DFT results

[DFT-HSE06] As2Ga2InN (space group P3m1, #156): electronic density of states near the Fermi level (within about 0.4 eV) = 0.085 states/eV per atom
[DFT-r2SCAN] Co3Ni8 (space group C2/m, #12): electronic density of states near the Fermi level (within about 0.4 eV) = 0.984 states/eV per atom, spin polarization near the Fermi level = -72.21 %, largest on-site spin moment = 1.924 μB
[DFT-PBEsol] Cr2N (space group Pbcn): electronic density of states near the Fermi level (within about 0.4 eV) = 1.103 states/eV per atom, Voigt–Reuss–Hill shear modulus = 139.5 GPa, VRH-averaged elastic modulus E = 364.1 GPa, Voigt-Reuss-Hill Poisson ratio ν_VRH = 0.305, polycrystalline longitudinal elastic wave velocity v_l = 8.411 km/s, isotropic aggregate V_S = 4.457 km/s; vs measured: Cr2N (hexagonal, P-31m): Young's modulus = 313.8 GPa
[DFT-HSE06] Ni13Pd3 (space group P-6m2, #187), under an applied pressure of 10 GPa: electronic density of states near the Fermi level (within about 0.4 eV) = 0.390 states/eV per atom, spin polarization near the Fermi level = -49.80 %, largest on-site spin moment = 1.091 μB
[WC] Al9Cu4Ni2 (space group P-3m1, #164), under an applied pressure of 20 GPa: electronic density of states near the Fermi level (within about 0.4 eV) = 0.208 states/eV per atom
[r2SCAN+rVV10] BaC2CoO6 (space group R-3m, #166), spin-paired calculation: electronic density of states near the Fermi level (within about 0.4 eV) = 0.245 states/eV per atom
[DFT-PBEsol] NiCu4 (space group P42/m), at 8 GPa: electronic density of states near the Fermi level (within about 0.4 eV) = 0.473 states/eV per atom
[DFT-PBEsol] MoPdTe4 (space group P21/c, #14): electronic density of states near the Fermi level (within about 0.4 eV) = 0.608 states/eV per atom, Voigt–Reuss–Hill shear modulus = 49.98 GPa, VRH-averaged elastic modulus E = 127.9 GPa, Voigt-Reuss-Hill Poisson ratio ν_VRH = 0.280, polycrystalline longitudinal elastic wave velocity v_l = 4.416 km/s, isotropic aggregate V_S = 2.442 km/s
[rVV10] Sn2GeTeSe3 (space group P1): electronic density of states near the Fermi level (within about 0.4 eV) = 0.374 states/eV per atom
[HSEsol] Ge3Pu (space group Pm-3m, #221) (remark: not the ground state): electronic density of states near the Fermi level (within about 0.4 eV) = 0.433 states/eV per atom, largest on-site spin moment = 4.794 μB
[DFT-r2SCAN] Ti2FePd9 (space group P4/mmm), +4.5% shear strain between [001] and [100]: electronic density of states near the Fermi level (within about 0.4 eV) = 0.478 states/eV per atom, spin polarization near the Fermi level = -18.53 %, largest on-site spin moment = 3.561 μB
[DFT-r2SCAN] Bi3RuAl2O9 (space group P-3m1): electronic density of states near the Fermi level (within about 0.4 eV) = 0.207 states/eV per atom, spin polarization near the Fermi level = -81.96 %, largest on-site spin moment = 0.707 μB
[DFT-HSE06] As4HfPd4Zr2 (space group Pm, #6), +1.5% uniaxial deformation along [001] (remark: doubtful: the average over energy may be far from the value at the Fermi level itself, and can even change the other way): electronic density of states near the Fermi level (within about 0.4 eV) = 0.117 states/eV per atom
[rSCAN] FeNi9Zn2 (space group P4/mmm), at 7.5 GPa: electronic density of states near the Fermi level (within about 0.4 eV) = 0.747 states/eV per atom, spin polarization near the Fermi level = -48.53 %, largest on-site spin moment = 3.066 μB
[optPBE-vdW] Co2CuNbTi (space group P42/mnm, #136): electronic density of states near the Fermi level (within about 0.4 eV) = 0.860 states/eV per atom
[MS0] IrMnPt6 (space group I4/mmm, #139): electronic density of states near the Fermi level (within about 0.4 eV) = 1.011 states/eV per atom, largest on-site spin moment = 4.164 μB
[OFR2] As3Ba5 (space group P63/mcm, #193): electronic density of states near the Fermi level (within about 0.4 eV) = 0.360 states/eV per atom
[DFT-r2SCAN] GaO8V3 (space group Cm, #8), magnetic moments reversed on every other (010) plane: electronic density of states near the Fermi level (within about 0.4 eV) = 0.211 states/eV per atom, largest on-site spin moment = 0.974 μB, energy difference E − E_FM (reference initialized as FM) = 7.00 meV per V atom
[BLYP] Cu3SbSe4 (space group Amm2, #38): electronic density of states near the Fermi level (within about 0.4 eV) = 0.558 states/eV per atom
[vdW-DF2] PdRu6Sn4 (space group P3m1, #156), under an applied pressure of 9 GPa: electronic density of states near the Fermi level (within about 0.4 eV) = 1.035 states/eV per atom, spin polarization near the Fermi level = -10.49 %, largest on-site spin moment = 1.000 μB
[OFR2] NbTe2 (space group P-6m2, #187), -3% uniaxial deformation along [1-100]: electronic density of states near the Fermi level (within about 0.4 eV) = 0.780 states/eV per atom
[r2SCAN+rVV10] Mo2Te8TiW (space group Imm2, #44), under uniaxial strain of +2.4% in the [010] direction, other dimensions fixed: electronic density of states near the Fermi level (within about 0.4 eV) = 0.420 states/eV per atom, E_strained − E_unstrained = 1.310 meV/atom, longitudinal stress in uniaxial tension (+) or compression (−) = 0.783 GPa
[DFT-PBEsol] BeCu2PbSe4 (space group Ama2, #40), +1.5% shear deformation between [010] and [001]: electronic density of states near the Fermi level (within about 0.4 eV) = 0.407 states/eV per atom, E_strained − E_unstrained = 0.388 meV/atom, shear stress τ = 0.363 GPa
[DFT (LDA)] MoPt2Se8Sn (space group P2/m, #10): electronic density of states near the Fermi level (within about 0.4 eV) = 0.412 states/eV per atom
[r2SCAN+SOC] AgAu3Pd20 (space group I4/mmm, #139): electronic density of states near the Fermi level (within about 0.4 eV) = 1.367 states/eV per atom
[DFT-PBEsol] MoTa3W2 (space group Cmmm, #65), -1% equibiaxial strain in (100): electronic density of states near the Fermi level (within about 0.4 eV) = 0.721 states/eV per atom, mean in-plane stress (negative in compression) = -3.706 GPa
[DFT-r2SCAN] Mg2Ni9Sc (space group R-3m, #166), +1% equibiaxial strain in (0001): electronic density of states near the Fermi level (within about 0.4 eV) = 0.894 states/eV per atom, spin polarization near the Fermi level = -38.88 %, largest on-site spin moment = 0.385 μB, E_strained − E_unstrained = 2.250 meV/atom, mean in-plane stress (negative in compression) = 2.937 GPa
[DFT-HSE06] B6ScV2 (space group P6/mmm, #191): electronic density of states near the Fermi level (within about 0.4 eV) = 0.217 states/eV per atom, Voigt–Reuss–Hill shear modulus = 263.5 GPa, VRH-averaged elastic modulus E = 595.5 GPa, single-crystal elastic constant C11 = 684.0 GPa, single-crystal elastic constant C12 = 84.61 GPa, single-crystal elastic constant C13 = 108.3 GPa
[DFT-PBEsol] BCo2Fe (space group Pnma, #62): electronic density of states near the Fermi level (within about 0.4 eV) = 0.951 states/eV per atom, spin polarization near the Fermi level = -49.88 %, largest on-site spin moment = 2.270 μB
[DFT-r2SCAN] FeMnNbSc (space group P4/nmm, #129): electronic density of states near the Fermi level (within about 0.4 eV) = 1.010 states/eV per atom, spin polarization near the Fermi level = -40.22 %, largest on-site spin moment = 1.832 μB
[DFT-HSE06] GaMnRhRu (space group R3m, #160), under an applied pressure of 12 GPa: electronic density of states near the Fermi level (within about 0.4 eV) = 0.304 states/eV per atom, largest on-site spin moment = 3.924 μB
[DFT-HSE06] HfTiIn4Al6 (space group I-42m): electronic density of states near the Fermi level (within about 0.4 eV) = 0.398 states/eV per atom